First-principles data

WC predicts that Na5CuO2S (P4/mmm) has a theoretical largest energy gap near the Fermi level of 1.599 eV and a theoretical HOMO-LUMO gap of 1.599 eV.
DD-RSH-CAM predicts that a Bi-on-Sr substitution (6-fold site) in Sr3SiO5 (P4/ncc) (1-in-12 replacement) (remark: doubtful) has a theoretical largest energy gap near the Fermi level of 3.170 eV.
HISS gives a neutral Fe-on-Li antisite in LiAc2FeO6 (Fm-3m) (40-atom cell) (remark: not the ground state) a theoretical largest energy gap near the Fermi level of 0.748 eV, a theoretical HOMO-LUMO gap of 0.000 eV, a net spin magnetisation per cell of 19 μB and a largest single-site spin moment (m_max) of 3.864 μB.
HISS predicts that I substituting for Cl in CsCdCl2Br (P4/mmm) (1 in 12) has a theoretical largest energy gap near the Fermi level of 2.804 eV and a theoretical HOMO-LUMO gap of 2.804 eV.
HSE06 gives Sc substituting for Ca (site 2 of 2) in Ca2ZrSnN4 (P2/m) (1 in 8) a theoretical largest energy gap near the Fermi level of 1.968 eV and a theoretical HOMO-LUMO gap of 0.000 eV.
HSE06 predicts that P substituting for S (site 2 of 2) in a sheet of Sn3S5Se (1 in 20) (remark: doubtful: differences from other cells or methods may come from unequal k-meshes, smearings or other settings) has a theoretical largest energy gap near the Fermi level of 1.304 eV and a theoretical HOMO-LUMO gap of 0.464 eV.
HSE06 predicts that the neutral O vacancy (site 2 of 4) in MgCu2P2O8 (C2) (52-atom simulation cell) (remark: doubtful) has a theoretical largest energy gap near the Fermi level of 2.273 eV.
DD-r²SCANH predicts that iridium nitride (IrN2) (P2_1/c) has a theoretical largest energy gap near the Fermi level of 0.802 eV and a theoretical HOMO-LUMO gap of 0.802 eV.
HSE06 predicts that the neutral Se vacancy (site 2 of 4) in Cd7HgS4Se4 (P1) (32-atom simulation cell) has a theoretical largest energy gap near the Fermi level of 1.752 eV and a theoretical HOMO-LUMO gap of 1.752 eV.
r2SCAN gives a Se-on-Cu substitution (site 2 of 2) in barium copper oxide (BaCu3O4) (Cmmm) (1-in-12 replacement) a theoretical largest energy gap near the Fermi level of 0.370 eV and a theoretical HOMO-LUMO gap of 0.370 eV.
DD-r²SCANH gives a P-on-Sb substitution (site 1 of 3) in gallium aluminum antimonide (Ga2AlSb3) (Cc) (16.7% P-doped) a theoretical largest energy gap near the Fermi level of 0.870 eV and a theoretical HOMO-LUMO gap of 0.870 eV.
CAM-B3LYP gives SrTeO3 (P2_1/c) a theoretical largest energy gap near the Fermi level of 8.206 eV and a theoretical HOMO-LUMO gap of 8.206 eV.